PBE+U run on Cs2KV2F9 [P63/mmc] finished: energy of formation = -3.19 eV per atom
DFT-r2SCAN run on RuIn2 [Fddd] (remark: doubtful: it includes the strain energy of another functional's geometry) finished: energy of formation = -0.02 eV per atom
rMS-RPBEl run on Sr3Sc2HfO9 [P-3m1] (remark: doubtful: it includes the strain energy of another functional's geometry) finished: energy of formation = -2.82 eV per atom
rev-vdW-DF2 run on Ge4Sb2Se7 [R-3m] finished: energy of formation = -0.26 eV per atom
r2SCAN+D3(BJ) run on Hf2TaS2Se4 [Cm] (remark: doubtful: it includes the strain energy of another functional's geometry) finished: energy of formation = -1.43 eV per atom
DFT-r2SCAN run on KScIn2Br6 [R3], R3 ordering, 80% unlike pairs finished: energy of formation = -1.58 eV per atom
LAK run on TiTaNbN3 [P3m1] finished: energy of formation = -1.21 eV per atom
DFT-r2SCAN run on Zr2AlO [P63/mmc] finished: energy of formation = -1.55 eV per atom
DFT-r2SCAN run on Ti4Ga3Al [Pmm2] finished: energy of formation = -0.48 eV per atom
rVV10 run on C6H10Cl4N4Pd [P-1] finished: energy of formation = -0.28 eV per atom
DFT-PBEsol run on Cr2Pt9Cu [I4/mmm], I4/mmm ordering, 56% unlike pairs finished: energy of formation = -0.20 eV per atom
DFT-PBEsol run on CaYCo2Ga [Imm2] finished: energy of formation = -0.24 eV per atom